compound, case, method, remark, result
monoclinic HfO2, "C_{O}–La_{Hf}, on the O site with 3 Hf neighbours at a mean 2.08 Å, net spin 2 μB at charge +1 and 1 μB at charge 0, in a metastable form at charge 0", DD-r²SCAN, it has rearranged away from the named sites; one charge is never the lowest (negative U); the host also self-traps holes; such values missed their lab check, vertical emission energy if radiative (hole capture at charge 0) 2.28 eV; vertical photoionization energy (hole release from charge +1) 4.68 eV
(101) surface of α-cristobalite SiO2 with 4.9 Q³ silanols per nm², "reaction In-O-H* + InMe3 → In-O-InMe2* + CH4 (next cycle's ligand exchange; following O-H* + InMe3 → O-InMe2* + CH4 and then O-InMe2* + H2O → O-InMe(OH)* + CH4 and then O-InMe(OH)* + H2O → O-In(OH)2* + CH4; the grafted In is bonded to one O and one OH of the surface), 1.63 nm² cell", r²SCAN+rVV10, this method missed its lab check on barriers; other bonds change too; the reference surface relaxed to a lower form; the starting fragment isn't quite the equation's, reverse barrier (from the adsorbed products) 1.94 eV